Simulation summary

crystal  case  functional  remark  result
decomposition of adsorbed CHCHO to adsorbed HCO and adsorbed CH on the Mo(110) surface  -  harmonic transition-state theory on rev-vdW-DF2  this method missed its lab check on barriers  log10 k_fwd (s⁻¹) at 200 °C 6.3; log10 k_fwd (s⁻¹) at 300 °C 7.5; log10 k_fwd (s⁻¹) at 400 °C 8.3; log10 of the reverse rate constant in s⁻¹ at 300 °C, per site at unit coverages 1.6
clean anatase TiO2(101) surface  ordered monolayer of the phosphonic acid C2H7O3P (R-PO(OH)2 → RPO3H* + H*, R = ethyl, H* on a surface anion), packing density 5.17 molecules/nm², 2 per supercell  optB88-vdW on rev-vdW-DF2 geometries  this kind of calculation missed its lab check; such changes were mostly too negative; protons moved, so the layer isn't quite the equation's product  work function shift ΔΦ on coating (vacuum-level step, excluding band bending) -1.58 eV